Simulation summary

gaseous Co(C12H15Si)(cod) (C12H15Si has SMILES C[Si](C)(C)[c-]1ccc2ccccc21), from the crystal with space group Pbca, 8 formula units per primitive cell
functional: r2SCAN on an unrelaxed geometry taken from a crystal
energy gap E(S = 1) − E(S = 0): 124 kJ/mol
energy gap E(S = 2) − E(S = 0): 355 kJ/mol